DFT results

crystal; space group; system; theory; remark; result
RbKTl2Cl4; P2/m; -; DFT (PBEsol); -; ΔE_f -1.48 eV/atom
Sc3N2; P-3m1; +1% biaxial strain in the (0001) plane; PET-OMat-S (machine-learned potential); -; average volume per atom 14.5 Å³ per atom
BaPt4Ga; F-43m; -; DFT-LDA; -; density of states within about 0.2 eV of the Fermi energy 0.282 states/eV per atom
BAl3N2As2; P3m1; -; DFT (PBEsol); -; average volume per atom 14.2 Å³ per atom
Cu2InAlS4; I-42m; -; DFT (PBEsol); -; ΔE_f -0.68 eV/atom
CdHg4Se3Te2; Imm2; -; SOGGA; -; bulk modulus K 49 GPa
NaRhO2; Fd-3m; -; PBEsol+DMFT; -; "max. long-lived d moment (PM state) 0.023 Bohr magnetons; largest unscreened (instantaneous) d-shell local moment 0.996 Bohr magnetons"
GaAl2P2As; P3m1; +1% uniaxial strain along [11-20]; hybrid DFT (HSE06); -; computed electronic band gap 2.05 eV
Hg4ZnSSe4; R3m; -; Stillinger-Weber (force field); -; "C44 17.49 GPa; Poisson's ratio from the Hill-averaged bulk and shear moduli 0.338; aggregate compressional wave velocity V_P 3.340 km/s; shear sound speed (polycrystalline) 1.653 km/s; Debye temperature Θ_D from the average sound velocity 185.7 K"
YCu3P; I4mm; -; PET-OMAD-S (machine-learned potential); without LO-TO splitting; highest phonon wavenumber at q = 0 (without LO–TO splitting) 352 1/cm
CaZnO2; P3_121; -; r²SCAN+D3(BJ); -; CBM effective mass 0.40 m0
In3Al2P3As2; Imm2; -2% biaxial strain in the (001) plane; SCAN; -; computed E_g (direct) 1.179 eV
Cd4SnGeO8; C2/m; +1% biaxial strain in the (010) plane; DFT (PBEsol); -; "strain energy per atom 1.607 meV/atom; mean in-plane stress σ_∥ (positive = tensile) 1.945 GPa"
TlLiCa3O4; Cm; -; DFT (PBEsol); -; "shear sound speed (polycrystalline) 2.030 km/s; Debye temperature Θ_D from the average sound velocity 270.1 K"
H2InCl5; P1; on the lattice of H2GaCl5; evGW0@r²SCAN; -; computed E_g (direct) 6.809 eV
MgCu2GeTe4; I-42m; at 8 GPa; DFT (r2SCAN); -; average volume per atom 25.2 Å³ per atom